Simulation summary

1. tetragonal Ag2MgSiS4 in I-42m: r2SCAN+rVV10 shear elastic modulus 17 GPa, elastic modulus (E) 46 GPa
2. orthorhombic LiGe2N3 in Cmc2_1: r2SCAN meta-GGA shear elastic modulus 95 GPa, elastic modulus (E) 230 GPa
3. Mn2V3O8 in P63: r2SCAN+U shear elastic modulus 48 GPa, elastic modulus (E) 129 GPa
4. antiperovskite rubidium auride oxide in Pm-3m: r2SCAN meta-GGA shear elastic modulus 10 GPa, elastic modulus (E) 26 GPa
5. monoclinic Ba2Ru3O10 in C2/m: r2SCAN meta-GGA shear elastic modulus 54 GPa, elastic modulus (E) 139 GPa
6. Cr2Ir2C in R-3m: GGA-PBEsol shear elastic modulus 204 GPa, elastic modulus (E) 511 GPa
7. monoclinic LuAsP4 in P2_1/m: r2SCAN+rVV10 shear elastic modulus 50 GPa, elastic modulus (E) 123 GPa
8. trigonal ScHf3N2 in P-3m1: r2SCAN meta-GGA shear elastic modulus 76 GPa, elastic modulus (E) 197 GPa